Simulation summary

Calculations on orthorhombic MgCa₅Ge₂O₂ (Imm2) with HISS (remark: doubtful: the cell and its end members may not have kept one structure) yield an enthalpy of mixing ΔH_mix from the Imma end members Ca₃GeO and Mg₃GeO of 18.66 meV per atom.